Computed values

AuMg3Pt2 (#123), +0.75% biaxial strain in the (110) plane | HSE06 | calculated band gap 0.00 eV
GaLa4Mg2N2Tl (#139) | HSE06 | calculated band gap 0.00 eV
Cd2Mg2SeTe3 (#160) | HSE06 | calculated band gap 1.92 eV
Hg4S3Te (P-4m2), on the lattice of Cd4S3Te | r²SCAN | calculated band gap 0.00 eV
Zr2PbGeS6Se2 (Cm), +1% biaxial strain in the (100) plane | HSE06+D3(BJ) | calculated band gap 1.15 eV
CoSc4 (#2) | vdW-DF3-opt1 | calculated band gap 0.00 eV
CoGa2Ta (#22) | PBEsol (remark: doubtful: it relaxed to a cell whose proportions differ from the given one's by over 8%) | calculated band gap 0.00 eV
LiBrF2 (P63/mmc) | CAM-B3LYP+SOC | calculated band gap 5.31 eV
AlInPSb (#160) | PBEsol0 | calculated band gap 0.81 eV
Al3As3GaSb (#156), -1.2% biaxial strain in the (0001) plane | B1WC | calculated band gap 1.04 eV
Al3AsPSb (#21), -3% uniaxial strain along [010] | evGW0@r²SCAN | calculated band gap 1.60 eV
Fe4PdTi (#216) | r²SCAN (remark: doubtful) | calculated band gap 0.00 eV